Computed values

| Formula | Space group | Functional | Remark | Result |
|---|---|---|---|---|
| C1 N2 Zr6 | P-31m | MACE-MPA-0 (machine-learned potential) | doubtful: the cell is unstable against strain in DFT | arithmetic mean of the Voigt and Reuss shear moduli 66.33 GPa; VRH Young's modulus 170.3 GPa; C11 264.9 GPa; C12 67.23 GPa; C13 72.10 GPa; C33 232.2 GPa |
| lithium aluminum gallium oxide (Li3AlGa2O6) | C2/m | SevenNet-0 (machine-learned potential) | - | arithmetic mean of the Voigt and Reuss shear moduli 66.44 GPa; VRH Young's modulus 169.3 GPa; maximum zone-centre phonon frequency ω_max of the modelled cell 563.5 cm⁻¹; ΔH_mix relative to LiAlO2 (R-3m) and LiGaO2 (R-3m) 3.889 meV/atom; polycrystalline Poisson's ratio ν (Hill average) 0.274; polycrystalline P-wave velocity 6.962 km/s |